the study of adsorption in BEEF-vdW (on RPBE's structures) gives the (0 0 1) face of Al3Sr3Si2 in Cmcm, no. 63 (slab: large) a BEEF-vdW ensemble spread of the Cl* binding energy of 0.28 eV.
the study of adsorption in BEEF-vdW (on RPBE's structures) predicts that the (114) surface of HfNi2Al5 in I4/mmm has a BEEF-vdW ensemble spread of the Cl* binding energy of 0.18 eV.
the study of adsorption in BEEF-vdW (on RPBE's structures) predicts that the (001) surface of Mg7Au2In in I4/mmm has a BEEF-vdW ensemble spread of the Cl* binding energy of 0.27 eV.
the study of adsorption in BEEF-vdW (on RPBE's structures) predicts that the (0 0 1) face of In3Ag4Li2 in C2/m, no. 12 (slab: large) has a BEEF-vdW ensemble spread of the Cl* binding energy of 0.14 eV.
the study of adsorption in BEEF-vdW (on RPBE's structures) gives the (1 0 -1) face of NbTi2C2 in C2/c, no. 15 a BEEF-vdW ensemble spread of the Cl* binding energy of 0.27 eV.
the study of adsorption in BEEF-vdW (on RPBE's structures) predicts that the (0 1 0) face of Ti3Hf2C4 in C2/m, no. 12 (slab: large) has a BEEF-vdW ensemble spread of the Cl* binding energy of 0.26 eV.